First-principles data

Crystal & Symmetry & Case & Functional & Remark & Specific surface energy [J/m^2] \\
\hline
LiSn4Se8 & F-43m & (211) surface & DFT-r2SCAN & - & 0.2 \\
Li7AgCo8C32O32 & Cm & (110) surface, no spin & DFT-r2SCAN & - & 0.1 \\
(02-1)-oriented Ag5BiCs12CuTe24V5 surface & P1 & - & r2SCAN+rVV10 & - & 0.2 \\
(100)-oriented As2RaSn surface & I4/mcm & - & r2SCAN+rVV10 & - & 0.6 \\
(101)-oriented Si2Ta3Ti surface & F222 & - & DFT-r2SCAN & - & 2.6 \\
(001)-oriented Cs2Se5Th2 surface & Cmc21 & - & r2SCAN+rVV10 & - & 0.3 \\
(10-11)-oriented Cs6I4Pd surface & R-3c & - & r2SCAN+rVV10 & - & 0.2 \\
Cd2SiO4 & Fddd & (001) surface & DFT-r2SCAN & - & 0.9 \\
(102)-oriented Mg3O16Pt4Zn5 surface & P2 & - & DFT-r2SCAN & may be polar & 1.8 \\
(1-11)-oriented MoO48Te12W3 surface & P-1 & - & DFT-r2SCAN & - & 1.2 \\
(001)-oriented Ni5Sc3Sn5Zr2 surface & Imm2 & NM calculation & DFT-r2SCAN & - & 1.6 \\
(100)-oriented GaIn3Se3 surface & Pnnm & - & DFT-r2SCAN & - & 0.2 \\
(10-11)-oriented Be2Co3Si surface & P-3m1 & NM calculation & DFT-r2SCAN & - & 3.3 \\
(11-1)-oriented CaMgP2Zn surface & P2/m & - & DFT-r2SCAN & - & 0.6 \\
(11-1)-oriented CuGaSTe surface & Cc & - & r2SCAN+rVV10 & - & 0.6 \\
(311)-oriented Al2FeSi2W surface & F222 & NM calculation & DFT-r2SCAN & may be polar & 2.1 \\